formula, case, functional, remark, shortest bond from adsorbate Co to surface Al [Å], shortest bond from adsorbate Co to surface Co [Å], shortest bond from adsorbate Cl to surface Co [Å], shortest bond from adsorbate Cl to surface Al [Å], Co-N bond length within the adsorbate [Å], longest C-N bond length within the adsorbate [Å]
Co(tmeda)Cl2 adsorbed on Al/Co-terminated CoAl(110), tmeda: tetramethylethylenediamine, rev-vdW-DF2, "some starts fell apart, so it may be short-lived", 2.49, 2.69, 2.28, 2.66, 2.21, 1.49